SiGe (space group R-3m), +0.75% biaxial strain in the (0001) plane by MACE-MPA-0 (machine-learned potential) => atomic volume 21.9 Å^3/atom